First-principles data

| compound | space group | case | lab value | functional | remark | result |
|---|---|---|---|---|---|---|
| bare Ru(0001) surface | - | tetrakis(dimethylamido)hafnium adsorbed on a full inhibitor layer of methoxytrimethylsilane (bound by SiMe3(OMe) → SiC4H11O* + ½ H2; 2.5 per nm²), 1.57 nm² surface unit cell | - | r²SCAN+rVV10 | not checked against measurements | adsorption energy of the intact molecule, negative when bound -0.74 eV |
| Ni3Si | Pm-3m | Ni vacancy | - | RPBE + transition-state theory with r²SCAN vibrations | the same calculation in r2SCAN missed its lab check on diffusion in compounds; uses lower magnetic states in which it wasn't relaxed | log10 of the defect diffusion coefficient in cm²/s at 300 °C -9.7 |
| loss of one O atom from adsorbed CCO to the Rh(111) surface, leaving C2* and O* | - | - | - | harmonic transition-state theory on r²SCAN+rVV10//rev-vdW-DF2 | the same calculation in rev-vdW-DF2 missed its lab check on barriers; the slab's lower magnetic state isn't used | log10(k_f/s⁻¹) at 200 °C -15.4; log10(k_f/s⁻¹) at 300 °C -10.6; log10(k_f/s⁻¹) at 400 °C -7.3; log10 k_b (s⁻¹ per site, unit coverages) at 300 °C -3.7 |
| a 2-atom Cu cluster on monolayer 1T-HfS2 | - | unreacted with the surface | - | r²SCAN+rVV10 | this method missed its lab check | energy of the heaped or upright form less the flat-lying form 1.01 eV |
| bare TiN(100) slab | - | reaction C5H4N* + H2 → pyridine + H* at a full inhibitor layer of pyridine (bound by pyridine → C5H4N* + ½ H2; 4.5 per nm²), 1.78 nm² surface unit cell | - | r²SCAN+rVV10 | - | d_TS(H–C) of the bond formed in the reaction 1.44 Å; H-H distance at the transition state, for a bond that the reaction breaks 0.99 Å; C–Ti separation at the saddle point for the bond that breaks 2.55 Å; N–Ti separation at the saddle point for the bond that breaks 2.21 Å; lower bound on the imaginary frequency of the transition state 1031 cm⁻¹; zero-point energy correction to the transition-state energy relative to the separated reactants 0.07 eV |
| pair of neutral Ru and Cs atoms in vacuum | - | energies in the center-of-mass system, collision at zero impact parameter, lowest state found | - | scalar-relativistic CCSD(T) | not checked against measurements | apsis of the collision at 1 eV 2.029 Å; apsis of the collision at 3 eV 1.911 Å; apsis of the collision at 10 eV 1.719 Å; apsis of the collision at 30 eV 1.500 Å; apsis of the collision at 100 eV 1.230 Å; apsis of the collision at 300 eV 0.981 Å |
| amorphous InGaO_x (In/Ga = 1/2) | - | O atom (bonded to 3 Ga at 1.85 to 1.95 Å), defect-free, melt-quenched sample 2 | - | r²SCAN with semicore states | such values missed their lab check; a learned potential made the glass | C_Q(¹⁷O) 4.18 MHz |
| Al(CH3)3 adsorbed on Al-terminated θ-CuAl2(001) precovered with 4.1 CH3 per nm² | - | 1.46 nm² cell | - | rev-vdW-DF2 | the surface itself rearranges | nearest-neighbour distance from adsorbate Al to surface Al 2.70 Å; shortest C–Al bond length between adsorbate and surface 2.19 Å; length of the longest Al-C bond within the adsorbed species 2.16 Å |
| a free-standing (-201) film of 6 cation layers cut from β (C2/m) Ga2O3 | - | indexed on a 12.2 × 3.0 × 5.8 Å cell, 2×1 cell, with 6 H2O taken up on each face per 45 Å² cell | - | PBEsol on r²SCAN+rVV10 geometries | not checked against measurements; some molecules are loosely bound and turn easily; sensitive to the arrangement of H | absolute vacuum-level difference between the two surfaces 0.01 eV |
| hydroxylated m-HfO₂(001) surface at a bridging OH coverage of 7.6 nm⁻² | - | loss peak (mostly the O-H stretch of hydrogen-bonded OH bonded to two Hf) in the infrared difference spectrum (after less before, reacting groups only, field normal to the surface, 20 cm-1 line width) of the step O-H* + HfCl4 → O-HfCl3* + HCl, 1.1 nm² supercell | - | r²SCAN+rVV10 | not checked against measurements; the product may have lower forms | integrated IR intensity of a single line as high as the loss peak, per cell 12 km/mol |
| gaseous Cu2(C6H8)(hfac)2 (C6H8 has SMILES C=CC#CCC) | - | from the crystal with space group Aea2, 4 formula units per primitive cell, an ordered model of a disordered crystal | - | rev-vdW-DF2 | - | electric dipole moment 6.09 D; mean r(Cu–O) 1.935 Å; mean r(Cu–C) 1.968 Å |
| a-Ta₂O₅ (4.7 OH/nm²) | - | reaction O-H* + MoO2Cl2 → O-MoOCl2(OH)* at a full inhibitor layer of acetic acid (bound by AcOH + OH* → C2H3O2* + H2O; 3.9 per nm²), less one molecule per cell,, 1.27 nm² surface unit cell | - | HSE06-D3(BJ)//r²SCAN+rVV10 | not checked against measurements; from a constrained structure, not a true saddle; one patch of a glass that a learned potential made; the slab has a lower form | TS energy relative to separated reactants -0.34 eV; activation barrier from the adsorbed state 1.58 eV; shift of the transition-state energy by the inhibitor, inhibited less uninhibited surface, each at its best site 1.41 eV |
| interstitial H in amorphous In-Ga-Zn oxide (In:Ga:Zn = 5:1:6) | - | 162-atom sample no. 2 | - | HSE06 | a learned potential made the glass; the activation energy is too high, to judge by measurements | long-range diffusion barrier relative to the most stable site, q = +1 1.11 eV |
| H/Mo(110) (single adatom) | - | - | - | transition-state theory on PBEsol with r²SCAN+rVV10's prefactor | the same calculation in r2SCAN+rVV10 missed its lab check on barriers | surface-diffusion hop rate per path, second-lowest-barrier direction, 25 °C 1.7e+10 s⁻¹; surface-diffusion hop rate per path, second-lowest-barrier direction, 100 °C 6.7e+10 s⁻¹; surface-diffusion hop rate per path, second-lowest-barrier direction, 250 °C 3.2e+11 s⁻¹; surface-diffusion hop rate per path, second-lowest-barrier direction, 400 °C 7.8e+11 s⁻¹ |
| In-Ga-Zn oxide (amorphous, 5:1:3 metal atomic ratio) | - | H atom (of a hydroxyl; nearest O at 0.988 and 1.76 Å; its O has In at 2.25 Å (which has 6 O), In at 2.33 Å (5 O), In at 2.42 Å (6 O)) at interstitial H (charge -1; as a hydroxyl; nearest metals Zn at 2.6 Å, In at 2.8 Å, In at 2.9 Å, In at 3.1 Å and In at 3.1 Å) | - | HSE06 on r²SCAN geometries | such values missed their lab check, which had only other elements; a learned potential made the glass; metals trap two of the electrons, and in HSE06 such forms are almost never as stable as charge +1; includes a lasting rearrangement of the glass | ²H quadrupole coupling constant C_Q 0.224 MHz; η (EFG) 0.05 |
| In-Ga-Zn oxide (amorphous, 4:2:3 metal atomic ratio) | - | Ga atom (bonded to 4 O; 2.79 Å from the defect) at interstitial H (charge -1; as H on metal; nearest metals In at 1.8 Å, In at 2.0 Å, Ga at 2.8 Å, Zn at 3.3 Å and Zn at 3.4 Å) | - | LAK on r²SCAN geometries | such values missed their lab check; a learned potential made the glass; usually not the lowest form at this charge; includes a lasting rearrangement of the glass | C_Q (e²qQ/h) of ⁷¹Ga -16.0 MHz |
| shorted ferroelectric capacitor with P4mm BaTiO₃(001) meeting the terminal Rh plane of RhAl(001) at both interfaces | - | single-domain TiO₂-terminated slab, 17 cation layers thick, CsCl-type RhAl constrained to the slab's in-plane lattice, abrupt contacts | - | r²SCAN+rVV10 | not checked against measurements; the electrode is strained by up to 5.7% | out-of-plane lattice strain in the center of the film relative to bulk under the same in-plane strain -0.6 % |
| water attack on cluster-modeled SiGeSn (SiH₂(OH)-SnH₃) with Si-Sn bond rupture in aqueous solution | - | pure water, 3 explicit water molecules added, direct reaction, no adduct formed | - | ωB97M-V/SMD//B3LYP-D4 | this method missed its lab check | gas-phase electronic contribution to the activation free energy at 25 °C 121.6 kJ mol⁻¹; continuum solvation contribution to ΔG‡ at 25 °C -101.9 kJ mol⁻¹; ΔZPE‡ at 25 °C -3.8 kJ mol⁻¹; thermal contribution to the activation enthalpy (excluding zero-point energy) at 25 °C -0.8 kJ mol⁻¹; −TΔS contribution to ΔG‡ at 25 °C 40.8 kJ mol⁻¹ |
| the aqueous equilibrium [Pb(H2O)6]²⁺ + H2PO4⁻ ⇌ [Pb(H2PO4)(H2O)4]⁺ + 2 H2O | - | ligand, in any protonation state: phosphate | - | ωB97M-V/SMD//B3LYP-D4 with no outer waters | this method missed its lab check; the method's mean absolute error on like measurements is 8.1 log units | common logarithm of the equilibrium binding constant at 25 °C 5.5; standard free energy of reaction (ΔG°_r, 25 °C) -31.3 kJ mol⁻¹ |
| Ru_5 supported on β-Si₃N₄ (10-10) with 4.5 NH₂ per nm² and 4.5 NH per nm² | - | putative global minimum, unreacted with the surface | - | GGA-PBEsol | the same calculation in r2SCAN+rVV10 missed its lab check; may include a change of the surface itself; an atom lies within the surface; rests on an intact structure that is metastable against reacting with the surface | energy gain per atom on clustering of isolated adatoms (positive if clustering is favorable) 1.97 eV; ΔE for detaching one adatom to infinite separation on the surface 3.13 eV; E_form per atom (vs. bulk metal) 2.94 eV; E_b = (E_slab + n E_atom − E_cluster/slab)/n 4.83 eV; reaction energy for dissociation into adsorbed fragments of 3 and 2 atoms 5.75 eV |
| sapphire (Al₂O₃) | - | interstitial hydrogen atom (Hᵢ), charge 0, spin 1/2, about S6 symmetry, nucleus: Al with 6 O at 1.85 to 1.98 Å, 2.77 Å from the atom with the most spin, mean of 6 alike | - | HSE06 | this charge is never the stable one | ²⁷Al nuclear quadrupole coupling constant (NQCC) 1.76 MHz; quadrupole asymmetry parameter 0.38; integrated spin magnetization in the atom's Voronoi volume -0.001 electrons |
| gas-phase reaction Mo(NtBu)2Et2 → Mo(NtBu)2Et + Et | - | - | - | ωB97M(2)//PBE0-D3(BJ) | - | DH_298 (bond dissociation enthalpy) 266.7 kJ mol⁻¹ |
| elementary step AlH(CH₃)₂I* → AlH(CH₃)I* + CH₃* on Al₃Sc(111) with mixed Al/Sc termination | - | - | - | harmonic transition-state theory on r²SCAN+rVV10//rev-vdW-DF2 | the same calculation in rev-vdW-DF2 missed its lab check on barriers; only an estimate, as no saddle converged; further bonds break past the saddle | log10(k_f/s⁻¹) at 200 °C 3.6; log10(k_f/s⁻¹) at 300 °C 5.2; log10(k_f/s⁻¹) at 400 °C 6.4; log10 k_b (s⁻¹ per site, unit coverages) at 300 °C 4.3 |
| (012) Ni₂Si surface | Pnma | outer planes as cut: Ni/Ni/Si/Si at depths of 0.0/0.1/0.3/0.5 Å, axes: 5.0 × 3.7 × 7.0 Å | Ni2Si (Pnma): work function 4.94 eV | rev-vdW-DF2 | not checked against measurements | work function Φ 5.01 eV |